Calculated properties

Within PBEsol+D3, CdHgZn₃Se₅ [Imm2] (+3% biaxial strain in the (001) plane, other dimensions held) is found to have a calculated band-gap energy of 0.42 eV. HgSnSTe [P2/m] was studied in PBEsol, where its calculated band-gap energy equals 0.00 eV. Within PBEsol, LuSiO [R3̄m] is found to have a calculated band-gap energy of 0.62 eV. Within PBEsol, Mn₂Co₃Sn [P3̄m1] (on the lattice of Mn2Co3Ge) is found to have a calculated band-gap energy of 0.00 eV.